When ScCoNiP2 (scandium cobalt nickel phosphide) (I-4m2, No. 119) is calculated with r2SCAN meta-GGA, the number of electrons in occupied 3d states per Sc atom is 2.0, the Sc 3d-band center vs. EF (occupied states) is -3.17 eV, the number of electrons in occupied 3d states per Co atom is 8.0, the Co 3d-band center vs. EF (occupied states) is -2.73 eV, the number of electrons in occupied 3d states per Ni atom is 8.9 and the Ni 3d-band center vs. EF (occupied states) is -3.22 eV. When Li3Fe3CrO8 (lithium iron chromium oxide) (C2/m, No. 12) is calculated with r2SCAN+U, the mean atomic volume is 10 Å3/atom. We ran r2SCAN meta-GGA on BaYOsO6 (barium yttrium osmium oxide) (P312, No. 149) and found that its net spin moment is 0.1 μ_B/atom. We ran r2SCAN meta-GGA on CrPt6Cu5 (Immm) and found that its number of electrons in occupied 3d states per Cr atom is 4.9, its Cr 3d-band center vs. EF (occupied states) is -2.33 eV, its number of electrons in occupied 5d states per Pt atom is 9.1, its Pt 5d-band center vs. EF (occupied states) is -3.28 eV, its number of electrons in occupied 3d states per Cu atom is 9.7 and its Cu 3d-band center vs. EF (occupied states) is -2.43 eV.